r2SCAN+SOC gives the neutral point defect Se_Te (site 3 of 4) in Ge7SSe2Te4 in Cm (42-atom supercell, referenced to the pure elements) (remark: doubtful: it includes the strain energy of another functional's geometry) a formation energy of -0.3 eV.
HSE predicts that the neutral point defect Vac_Ir (next to 10 Ir and 2 V) in VIr8 in I4/mmm (27-atom host supercell, V-rich regime) (remark: doubtful: it includes the strain energy of another functional's geometry) has a formation energy of 2.6 eV.
PET-OMat-S (machine-learned potential) gives the neutral point defect V_Sb (4-fold site) in Sr2Rh4NiSb3 in P-4m2 (30-atom supercell, referenced to the pure elements) a formation energy of 2.7 eV.
rVV10 predicts that the neutral point defect V_S (site 2 of 3) in ordered SnS1.2Se0.8 in P-3m1 (45-atom supercell, referenced to the pure elements) has a formation energy of 1.2 eV.
optB88-vdW predicts that the neutral point defect V_Ga in La4GaSb in C2/c (24-atom supercell, referenced to the pure elements) (remark: doubtful: it includes the strain energy of another functional's geometry) has a formation energy of 2.2 eV.
rVV10 gives the neutral point defect V_In (site 3 of 6) in In6Ga2Te3Se5 in P3m1 (48-atom supercell, referenced to the pure elements) a formation energy of 2.7 eV.
rMS-RPBEl gives the neutral point defect V_P in In3PAs2 in P63mc (36-atom supercell, referenced to the pure elements) (remark: doubtful: it includes the strain energy of another functional's geometry) a formation energy of 2.2 eV.
DFT-LDA gives the neutral point defect N_i in Ta3MoS7Se in R3m (36-atom supercell, referenced to the pure elements) (remark: doubtful: it includes the strain energy of another functional's geometry) a formation energy of 0.4 eV.
MACE-MPA-0 (machine-learned potential) predicts that the neutral point defect V_O in K2MgC2O6 in R-3m (44-atom supercell, referenced to the pure elements) has a formation energy of 5.2 eV.
GGA-PBEsol gives the neutral point defect V_Y in Y2RhPd in P4/mmm (32-atom supercell, referenced to the pure elements) (remark: doubtful) a formation energy of 2.8 eV.
HSE predicts that the neutral point defect V_Ni (next to 2 Ni, 3 Sb and 3 Sn) in Ni3Sn2Sb2 in P1 (35-atom supercell, referenced to the pure elements) (remark: doubtful: it includes the strain energy of another functional's geometry) has a formation energy of 1.0 eV.
DFT-LDA predicts that the neutral point defect V_Sc (site 2 of 4) in Y2Sc4InN7 in Imm2 (28-atom supercell, referenced to the pure elements) (remark: doubtful: it includes the strain energy of another functional's geometry) has a formation energy of 9.9 eV.
PET-OMAD-S (machine-learned potential) gives the neutral point defect V_Sb (site 3 of 3) in ordered AlP0.25Sb0.75 in R3m (32-atom supercell, referenced to the pure elements) a formation energy of 3.1 eV.
PET-OMat-S (machine-learned potential) predicts that the neutral point defect V_Co in Co3Ni in P63/mmc (24-atom host supercell, Co-rich regime) has a formation energy of 1.8 eV.
GGA-PBEsol predicts that a neutral Ge vacancy (site 1 of 4) in SnGe4S2Te3 in Cm (30-atom cell, from the pure elements) has a formation energy of 0.3 eV.
r²SCAN predicts that the neutral point defect Al_Mn in TaVMn2Ir2Al2 in P-4m2 (32-atom supercell, referenced to the pure elements) has a formation energy of 1.0 eV.
r²SCAN predicts that the neutral point defect S_Mn (site 1 of 2) in graţianite (MnBi2S4) (28-atom supercell, referenced to the pure elements) (remark: not the ground state) has a formation energy of 3.9 eV.
rMS-RPBEl gives the neutral point defect H_i in Y2Pt2Pd4B in I4/mmm (36-atom supercell, referenced to the pure elements) (remark: doubtful: it includes the strain energy of another functional's geometry) a formation energy of 0.9 eV.
r²SCAN gives a neutral Mo vacancy (site 4 of 4) in TaMo4CN4 in P3m1 (40-atom cell, from the pure elements) a formation energy of 3.2 eV.
GGA-PBEsol predicts that the neutral point defect V_Sb (3-fold site) in Ba3Sc2Sb4 in C2/m (36-atom supercell, referenced to the pure elements) has a formation energy of 3.4 eV.
r²SCAN predicts that the neutral point defect V_S (site 1 of 2) in HgZn4S2Te3 in R3m (40-atom supercell, referenced to the pure elements) has a formation energy of 3.9 eV.
HSE gives the neutral point defect Ge_i in Nb5Ge3 in P63/mcm (32-atom host supercell, Ge-rich regime) (remark: doubtful: it includes the strain energy of another functional's geometry) a formation energy of -1.1 eV.
HSE predicts that a neutral Sn-on-Ca antisite in Ca6Sn2O in P-3m1 (27-atom cell, from the pure elements) (remark: doubtful: it includes the strain energy of another functional's geometry) has a formation energy of 0.6 eV.
PET-OMat-S (machine-learned potential) predicts that the neutral point defect V_Sc (next to 2 As and 4 Sb) in ordered ScAs0.25Sb0.75 in Cmmm (32-atom supercell, referenced to the pure elements) has a formation energy of 3.7 eV.
r²SCAN gives the neutral point defect Ga_N (site 1 of 2) in Hf5Ga2N3 in R-3m (40-atom supercell, referenced to the pure elements) a formation energy of 6.6 eV.
PET-MAD-S 1.6 (machine-learned potential) gives the neutral point defect V_Ga (next to 1 Ga, 2 Ir and 2 Rh) in La2IrRh3Ga4 in P-4m2 (30-atom supercell, referenced to the pure elements) a formation energy of 2.5 eV.
r2SCAN+SOC predicts that the neutral point defect V_Ge in La3RhAl3Ge2 in P31m (27-atom supercell, referenced to the pure elements) has a formation energy of 2.2 eV.
DFT-LDA predicts that the neutral point defect H_i in Pb4SnS4Se in C2/m (30-atom supercell, referenced to the pure elements) (remark: doubtful: it includes the strain energy of another functional's geometry) has a formation energy of 1.0 eV.
GGA-PBEsol gives the neutral point defect S_Au in V4AuC2S in P-6m2 (32-atom supercell, referenced to the pure elements) a formation energy of -0.4 eV.
PET-MAD-S 1.6 (machine-learned potential) gives the neutral point defect V_Sb (site 1 of 3) in ordered InAs0.25Sb0.75 in Pm (32-atom supercell, referenced to the pure elements) a formation energy of 2.4 eV.
r²SCAN gives a neutral Ta vacancy (site 2 of 3) in Ta3Cr5N4 in P4mm (48-atom cell, from the pure elements) (remark: doubtful: the cells may be in different spin or electronic states, so their differences needn't come from the stated change) a formation energy of 4.1 eV.
SevenNet-l3i5 (machine-learned potential) gives the neutral point defect Ge_Se (site 1 of 8) in ordered Sn0.5Ge0.5Se in Cm (48-atom supercell, referenced to the pure elements) a formation energy of 1.3 eV.